DFT results

1. Pr3Hg8 [R-3m]: r²SCAN, with independent particles k (film, λ = 193 nm) 1.37, film refractive index at 193 nm 0.88, absorber thickness for OD = 3 at λ = 193 nm 83 nm
2. tetragonal OsAl<sub>2</sub> [I4/mmm]: Slack's formula on r²SCAN's elastic constants lattice thermal conductivity at room temperature from the Slack model 104.0 W/m-K
3. monoclinic NdYCl<sub>3</sub> [C2/m]: r²SCAN+rVV10 crystal density 4.18 g/cc, energy above the convex hull of competing phases 3 meV atom⁻¹
4. BiInTe [Pnma]: G0W0@r²SCAN, with spin-orbit coupling where it matters, at 300 K G0W0 electron density-of-states effective mass 0.38 m₀